{"compound": "MgZn7O8", "space_group": "Pm", "system": "-1.5% uniaxial strain along [001], other dimensions held", "method": "DFT-PBE", "theoretical band gap [eV]": 1.02}
{"compound": "Cu2Ni2Co", "space_group": "R3m, No. 160", "system": "ε_biax = +0.5% in the (0001) plane", "method": "DFT-PBE", "magnetic moment [μB/atom]": 0.52}
{"compound": "Pb2CdSeTe2", "space_group": "P3m1", "system": "at 3 GPa", "method": "hybrid DFT (HSE06)", "theoretical smallest direct gap [eV]": 1.021}
{"compound": "PbSnSeTe", "space_group": "P4/mmm, No. 123", "system": "+3% [001] uniaxial strain, lateral dimensions fixed", "method": "DFT (r2SCAN)", "energy relative to the unstrained cell [meV/atom]": 9.229, "uniaxial stress, positive in tension [GPa]": 2.992}